Simulation summary

DFT-r2SCAN gives LaPd4Au [Cmmm] an unscreened intraband plasma energy of 4.09 eV, a minimum unscreened plasma energy over polarizations of 3.82 eV, an energy of the lowest plasmon mode of 8.24 eV, a −ε′/ε″ (633 nm) of 0.09, a fraction of incident sunlight absorbed by an opaque specimen of 41 % and a visible transmittance T_vis at a film thickness of 10 nm of 20 %.
DFT-r2SCAN gives LaNi3In6 [Pmmn] an unscreened intraband plasma energy of 3.70 eV, a minimum unscreened plasma energy over polarizations of 2.64 eV, an energy of the lowest plasmon mode of 12.38 eV, a −ε′/ε″ (633 nm) of 0.01, a fraction of incident sunlight absorbed by an opaque specimen of 41 % and a visible transmittance T_vis at a film thickness of 10 nm of 23 %.
r²SCAN+rVV10 gives SnAgNa2Cl6 [R3] an unscreened intraband plasma energy of 1.62 eV, a minimum unscreened plasma energy over polarizations of 1.43 eV, an energy of the lowest plasmon mode of 0.93 eV, an interband transition threshold of 1.54 eV, a width of the transparent region above the plasmon frequency of 0.60 eV and a fraction of incident sunlight absorbed by an opaque specimen of 86 %.
DFT-r2SCAN gives OsHfGe [P-62m] an unscreened intraband plasma energy of 4.14 eV, a minimum unscreened plasma energy over polarizations of 2.33 eV, an energy of the lowest plasmon mode of 21.76 eV, a fraction of incident sunlight absorbed by an opaque specimen of 48 %, a visible transmittance T_vis at a film thickness of 10 nm of 25 % and an energy width ΔE of the hyperbolic window of 0.23 eV.
DFT-r2SCAN gives Sc4SiC2Sb [P-6m2] an unscreened intraband plasma energy of 4.78 eV, a minimum unscreened plasma energy over polarizations of 1.04 eV, an energy of the lowest plasmon mode of 14.33 eV, a −ε′/ε″ (633 nm) of 0.09, a fraction of incident sunlight absorbed by an opaque specimen of 46 % and a visible transmittance T_vis at a film thickness of 10 nm of 32 %.
DFT-r2SCAN predicts that TiGe [Cmcm] has an unscreened intraband plasma energy of 2.87 eV, a minimum unscreened plasma energy over polarizations of 2.75 eV, an energy of the lowest plasmon mode of 18.47 eV, a −ε′/ε″ (633 nm) of 0.01, a fraction of incident sunlight absorbed by an opaque specimen of 47 % and a visible transmittance T_vis at a film thickness of 10 nm of 30 %.
DFT-r2SCAN gives Ga7NiY2 [P4mm] an unscreened intraband plasma energy of 3.50 eV, a minimum unscreened plasma energy over polarizations of 2.48 eV, an energy of the lowest plasmon mode of 14.25 eV, a −ε′/ε″ (633 nm) of 0.11, a fraction of incident sunlight absorbed by an opaque specimen of 36 % and a visible transmittance T_vis at a film thickness of 10 nm of 15 %.
DFT-r2SCAN gives Ga3CoLa3Ge2 [P-62m] an unscreened intraband plasma energy of 2.52 eV, a minimum unscreened plasma energy over polarizations of 2.27 eV, an energy of the lowest plasmon mode of 13.88 eV, a fraction of incident sunlight absorbed by an opaque specimen of 46 %, a visible transmittance T_vis at a film thickness of 10 nm of 16 % and an energy width ΔE of the hyperbolic window of 0.00 eV.